First-principles data

Compound	Space group	System	Method	Remark	Density of states within about 0.2 eV of the Fermi level [states/eV per atom]
La3Zn2	I4/mmm	(101) surface, 3.7 Å film	hybrid DFT (HSE06)	-	1.222
SnCu2Sc2(110) surface	No. 65	3.9 Å thick layer	HISS	doubtful	0.698
Ag5Au4(110) surface	No. 139	18.3 Å thick layer	DFT (r2SCAN)	-	0.245
MoW6	No. 12	-	DFT (PBEsol)	-	0.489